Computed values

With CCSD(T)//ωB97X-D3(BJ), we obtain for the gas-phase dissociative ionization e⁻ + AlH2(vinyl) → AlH(vinyl) + H⁺ + 2 e⁻ (remark: not checked against measurements) a thermochemical threshold energy at 0 K of 17.24 eV.

Calculations on the gas-phase dissociative electron attachment e⁻ + AsMe2(NCO) → AsMe2⁻ + NCO with CCSD(T)//ωB97X-D3(BJ) (remark: not checked against measurements) yield a thermochemical threshold energy at 0 K of 2.83 eV.

Calculations on the gas-phase dissociative electron attachment e⁻ + GaMe3(C2H4) → GaMe3⁻ + C2H4 with ωB97M-V//ωB97X-D3(BJ) (remark: not checked against measurements) yield a thermochemical threshold energy at 0 K of 0.41 eV.

With ωB97M-V//ωB97X-D3(BJ), we obtain for the gas-phase dissociative electron attachment e⁻ + IrO(OH) → IrO⁻ + OH (remark: not checked against measurements) a thermochemical threshold energy at 0 K of 2.49 eV.

Calculations on the gas-phase dissociative electron attachment e⁻ + As(vinyl)2 → As(vinyl)⁻ + C2H3 with ωB97M-V//ωB97X-D3(BJ) (remark: not checked against measurements) yield a thermochemical threshold energy at 0 K of 2.05 eV.

With ωB97M-V//ωB97X-D3(BJ), we obtain for the gas-phase dissociative electron attachment e⁻ + InMe(OSiH3) → In(OSiH3) + CH3⁻ (remark: not checked against measurements) a thermochemical threshold energy at 0 K of 0.50 eV.

Calculations on the gas-phase dissociative electron attachment e⁻ + InMe(NH2)2 → In(NH2)2⁻ + CH3 with ωB97M-V//ωB97X-D3(BJ) (remark: not checked against measurements) yield a thermochemical threshold energy at 0 K of 0.98 eV.

Calculations on the gas-phase dissociative ionization e⁻ + BMeBr → BMe⁺ + Br + 2 e⁻ with PBE0-D3(BJ)//ωB97X-D3(BJ) (remark: not checked against measurements) yield a thermochemical threshold energy at 0 K of 12.14 eV.